First-principles data

We ran r2SCAN with HSE06 band edges on gadolinium incorporated on the zinc sublattice in ordered Mg₀.₂Zn₀.₈S (P3m1) (1b position, fractional coordinates 1/3, 2/3, 0.1) (remark: further charges may be stable) and found that its emission bandwidth at room temperature for hole capture by a center of charge 0 is 0.32 eV.
When a (010) slab of C₁₀H₁₂MnN₂O₆ (C2/c) (outermost layer 2 H (out of O₂H₂), subsurface 2 O (out of O₂H₂) and 2 H) is calculated with r2SCAN+rVV10, the perpendicular relaxation of the outermost hydrogen atoms away from the slab's central plane is 0.01 Å.
When phosphorus incorporated on the sulfur sublattice in 4H-zinc sulfide (2a site at (0, 0, 0.19)) is calculated with r2SCAN with HSE06 band edges, the ε(2+/1+) − Ev is 0.11 eV, the Ec − ε(2+/1+) is 3.29 eV, the ε(0/1-) − Ev is 0.96 eV and the Ec − ε(0/1-) is 2.44 eV. Experimentally, ZnS (phase not stated) has a defect level above the valence band of 550 meV (for P, acceptor).
When an aluminum antisite on the selenium site in aluminum selenide (Al₂Se₃) (Cc) (4a site at (0.15, 0.25, 0.89)) is calculated with r2SCAN+rVV10 with HSE06 band edges (remark: further charges may be stable), the ε(0/1-) − Ev is 1.64 eV and the Ec − ε(0/1-) is 1.33 eV.
We ran r2SCAN+rVV10 on Ba6Pd2Cu (C2/m) and found that its computed band gap is 0.0 eV.
When zirconium monotelluride (ZrTe) (P4/nmm) is calculated with r2SCAN+rVV10, the DOS at EF with SOC is 0.36 per eV per atom.
When a pair made of tin incorporated on the indium sublattice and magnesium incorporated on the zinc sublattice in IGZO (InGaZnO₄) (P2/m) (alloy in an ordered configuration) is calculated with DFT-HSE06, the binding energy Eb (EF at the VBM, positive = bound) is 0.01 eV, the binding energy Eb (EF at midgap, positive = bound) is 0.01 eV, the binding energy Eb (EF at the CBM, positive = bound) is 0.01 eV and the binding energy Eb (neutral pair from neutral constituents, positive = bound) is 0.01 eV.
We ran r2SCAN with HSE06 band edges on chlorine incorporated on the oxygen sublattice in LuSeO₃F (P2₁/m) (at (0.08, 0.25, 0.47) on a 2e lattice site) and found that its number of unpaired electrons in the +1 charge state is 0.00, its number of unpaired electrons in the 0 charge state is 1 and its number of unpaired electrons in the -1 charge state is 0.00.
When a (102̄) slab of FeMnF₅ (C2/c) (outermost layer F, subsurface MnFeF₃) is calculated with r2SCAN+U, the atom-projected moment m of the Mn atoms closest to the surface is 4.14 Bohr magnetons and the atom-projected moment m of the Fe atoms closest to the surface is 3.95 Bohr magnetons.
When Zr on Sm's site in Na3SmBr6 (R-3) is calculated with DFT-HSE06 (remark: 4f levels left out), the ε(1+/0) − Ev is 3.28 eV, the Ec − ε(1+/0) is 2.31 eV, the ε(0/1-) − Ev is 4.86 eV and the Ec − ε(0/1-) is 0.73 eV.
We ran DD-RSH-CAM on an oxygen vacancy in okayamalite (Ca₂SiB₂O₇) (on the 8f position with (x, y, z) = (0.08, 0.18, 0.81)) (remark: further charges may be stable) and found that its ε(2+/0) − Ev is 5.17 eV, its Ec − ε(2+/0) is 4.61 eV, its ε(0/1-) − Ev is 7.89 eV, its Ec − ε(0/1-) is 1.90 eV, its ε(1-/2-) − Ev is 8.08 eV and its Ec − ε(1-/2-) is 1.70 eV.
We ran DFT-r2SCAN on a pair made of indium incorporated on the tin sublattice and gallium incorporated on the tin sublattice in rutile tin dioxide and found that its binding energy Eb (Ga_Sn⁰ + In_Sn¹⁻ -> (Ga_Sn-In_Sn)¹⁻, positive = bound) is 0.06 eV and its binding energy Eb (Ga_Sn¹⁻ + In_Sn¹⁻ -> (Ga_Sn-In_Sn)²⁻, positive = bound) is -0.34 eV.
When a nickel vacancy in BiAlNi₂Ti₂ (I4̄2d) is calculated with r2SCAN with HSE06 band edges, the ε(2+/1+) − Ev is 0.16 eV, the Ec − ε(2+/1+) is 0.50 eV, the ε(1+/0) − Ev is 0.33 eV and the Ec − ε(1+/0) is 0.33 eV.
We ran RPA+ on HSE06's orbitals on Nᵢ diffusion in gallium phosphide (GaP) (zinc-blende, q = 0, unpaired electrons: 1) (remark: The program warned of lost_moment) and found that its migration energy for three-dimensional diffusion is 1.50 eV.
We ran DFT-HSE06 on a statistically disordered mixed crystal of Zr₀.₅₁₉Hf₀.₄₈₁Se₂ (P3̄m1) and found that its computed SOC-corrected band gap is 0.88 eV, its smallest direct gap among the calculated k-points is 1.97 eV and its computed band-gap bowing is 0.08 eV.
When a statistically disordered mixed crystal of ZrSi₀.₆₅Ge₀.₃₅O₄ (I4₁/a) is calculated with DFT-r2SCAN, the mean atomic volume is 10 Å³/atom.
When lithium incorporated on the cadmium sublattice in Cd₅OS₄ (I4̄m2) (at (0, 0, 0.22) on a 4e lattice site) is calculated with r2SCAN with HSE06 band edges (remark: further charges may be stable), the ε(0/1-) − Ev is 0.69 eV and the Ec − ε(0/1-) is 1.05 eV.
We ran DFT-HSE06 on the (110) surface of K4Mo2O6S2·3H2O (C2/c) (ending in H over O, from the bulk band edges) and found that its electron affinity (EA) is 2.2 eV.
We ran DFT-r2SCAN on a (100) slab of V₄MnSe₈ (F4̄3m) (outermost layer 2 Se, subsurface 2 Se and 2 V) and found that its computed surface bandgap Eg is 0.21 eV.
We ran r2SCAN+rVV10 with HSE06 band edges on a bromine antisite on the oxygen site in tungsten oxytetrabromide (WOBr₄) (I4) and found that its zero-phonon line (ZPL) for hole capture at q = 0 is 1.52 eV, its lattice reorganization energy λ (h⁺ capture, initial q = 0) is 0.21 eV, its mean phonon energy Eph for capture of a hole by the 0 charge state is 59 meV, its lower limit of the Huang-Rhys parameter for hole capture at q = 0 is 3.6, its classical energy barrier for hole capture by multiphonon emission at charge 0 is 2.03 eV and its Eem (radiative h⁺ capture, initial charge 0) is 1.31 eV.
When a (100) slab of Ruddlesden-Popper bilayer calcium ruthenate (outermost layer O, subsurface Ca) is calculated with DFT-r2SCAN, the specific surface energy is 0.9 J m⁻².
When a nitrogen self-interstitial in ordered Sc₀.₅Al₀.₅N (Pmc2₁) is calculated with r2SCAN with HSE06 band edges, the E_ZPL (electron capture, initial charge 0) is 2.44 eV, the Franck–Condon relaxation energy on electron trapping by the 0 charge state is 0.81 eV, the ⟨ħω⟩ (e⁻ capture, initial q = 0) is 76 meV, the lower-bound estimate of the Huang–Rhys parameter S for electron trapping in charge state 0 is 10.6, the classical CC-diagram barrier to nonradiative electron trapping by a defect of charge 0 is 0.82 eV and the luminescence band maximum for radiative capture of an electron by the defect with charge 0 is 1.63 eV.
We ran DFT-HSE06 on a (001) slab of RhVAs (Pnma) (outermost layer V, subsurface As, from the bulk band edges) and found that its ionisation energy is 3.9 eV.
When strontium incorporated on the zirconium sublattice in monoclinic zirconia is calculated with DFT-HSE06 (remark: the host may rearrange around Sr_Zr(+2); shallow levels aren't counted), the most positive stable charge state is 2 e.